{"compound": "BaSr2Ti3O9", "space_group": "P-3m1", "method": "PBE", "unit-cell edge length a [angstrom]": 5.621, "lattice parameter c [angstrom]": 6.876}
{"compound": "MgZnO2", "space_group": "P-4m2", "system": "In at the Mg position, 12.5% In-doped, under +2% (001) epitaxial strain", "method": "PBE", "unit-cell edge length a [angstrom]": 3.350, "lattice parameter c [angstrom]": 4.516, "doped-site bond distance d_avg, averaged over the 4 nearest neighbours [angstrom]": 2.132, "atomic volume change ΔΩ/Ω0 [%]": 2.488}
{"compound": "Si5C", "space_group": "C2/m", "system": "Mg substituting for Si (site 1 of 5), 1 in 20", "method": "PBE", "unit-cell edge length a [angstrom]": 19.16, "b [angstrom]": 3.504, "lattice parameter c [angstrom]": 6.339, "doped-site bond distance d_avg, averaged over the 4 nearest neighbours [angstrom]": 2.633, "atomic volume change ΔΩ/Ω0 [%]": -1.688}
{"compound": "Sb2SeSTe", "space_group": "P2/m", "method": "PBE+D3(BJ)", "unit-cell edge length a [angstrom]": 7.037, "b [angstrom]": 4.063, "lattice parameter c [angstrom]": 9.753}